Calculated properties

## regular Si–Si bond with an extra O near the interface of SiO₂ on Si₀.₇₅Ge₀.₂₅(001) strained to the silicon lattice, 1.6 Å into the Si0.75Ge0.25 from interface 1
DFT-HSE06 results
remark: one site in one model; not checked against measurements
final-minus-initial energy of the passivation reaction, exchanging atoms with molecular O₂, at EF = Ev + Eg/2 of Si₀.₇₅Ge₀.₂₅: -4.29 eV
passivation reaction energy (negative if exothermic) from H2O, releasing H2 (Fermi level at mid-gap of Si0.75Ge0.25): -1.68 eV